B on Si's site next to Ge on Si's site in alpha-quartz SiO2 (P3221) (charge +1, spin 1, about C1 symmetry, nucleus: O with 1 B at 1.46 Å and 1 Si at 1.69 Å, with the most spin) was studied in r2SCAN on HSE06 geometries (remark: HSE06, which gave the structure, may spread the hole too far; in a test radical the isotropic part was over 25% off the all-electron value), where its Fermi contact hyperfine coupling a_iso of ¹⁷O equals -29.6 MHz and its ¹⁷O axial hyperfine parameter b with A∥ = a + 2b equals -38.8 MHz.
A vacancy of O next to a vacancy of O in monoclinic HfO2 (P21/c) (charge -1, spin 1/2, on the O site with 4 Hf at a mean 2.20 Å and the O site with 4 Hf at a mean 2.20 Å, about Ci symmetry, nucleus: O with 3 Hf at 2.05 to 2.10 Å, 2.05 Å from the atom with the most spin, mean of 2 alike) was studied in DD-PBE0 on HSE06 geometries, where its Fermi contact hyperfine coupling a_iso of ¹⁷O equals 2.06 MHz, its ¹⁷O axial hyperfine parameter b with A∥ = a + 2b equals -1.56 MHz, its ¹⁷O quadrupolar coupling constant CQ equals -0.75 MHz and its ∫(ρ↑ − ρ↓) dV over the atom's Voronoi cell equals 0.017 electrons.